hybrid DFT (HSE06) run on Cd2Mg4S5Se [P3m1] finished: calculated Eg (direct) = 2.283 eV, hole effective mass mh* harmonically averaged over directions = 0.498 m_e
HSE06+BSE run on tetragonal AuC4CuK2 [P4/mmm, No. 123], on the lattice of Rb2CuAuC4 finished: lowest direct exciton binding energy = 0.889 eV, lowest optically allowed excitonic transition energy = 2.345 eV
CAM-B3LYP run on rhombohedral CaFeO6Sb2 [R3, No. 146], on the lattice of CaFeBi2O6 finished: largest local spin magnetic moment μ_spin = 3.684 μ_B, median of the optical transition energies = 11.56 eV
LDA+U run on orthorhombic BrErS [Pmmn, No. 59] finished: magnetic moment per atom = 1.00 μB/atom